Simulation summary

crystal & symmetry & system & theory & remark & result \\
\hline
ZnInAsTe & R3m & Eu on In's site & r²SCAN+rVV10 with HSE06 band edges & further charges may be stable & number of unpaired electrons per defect of charge 0 6; number of unpaired electrons per defect of charge -1 7 \\
CdAl$_{4}$As$_{4}$Se & No. 160 & Li$_{\mathrm{Cd}}$ defect & r²SCAN with HSE06 band edges & further charges may be stable & number of unpaired electrons per defect of charge 0 1; number of unpaired electrons per defect of charge -1 0.00 \\
CsCdP$_{3}$O$_{9}$ & No. 62 & Vac$_{\mathrm{Cs}}$ defect & r²SCAN with HSE06 band edges & further charges may be stable & number of unpaired electrons per defect of charge 0 1; number of unpaired electrons per defect of charge -1 0.00 \\
C2H9BKN & P21/c & O on N's site & r²SCAN+rVV10 with HSE06 band edges & - & number of unpaired electrons per defect of charge +1 0.00; number of unpaired electrons per defect of charge 0 1; number of unpaired electrons per defect of charge -1 0.00 \\